Simulation summary

Crystal; System; Method; Remark; Result
missing O atom with S added, near the boundary of amorphous SiO2 on amorphous InGaZnO4 (model 2); 0.5 Å into the amorphous InGaZnO4 from interface 2; HISS; "one site in one model; the same calculation in HSE06 missed its lab check"; (+1/0) charge transition level above the VBM of amorphous InGaZnO4 1.06 eV
V_O with 2 added H near the a-Al2O3/a-InGaZnO4 interface; 1.5 Å into the amorphous InGaZnO4 from interface 1; TASK; "one site in one model; the glass itself may hold the carrier; the passivant doesn't stay bonded at the defect; includes a wider rearrangement of the stack; the same calculation in HSE06 missed its lab check"; (+4/+2) charge transition level above the VBM of amorphous InGaZnO4 1.58 eV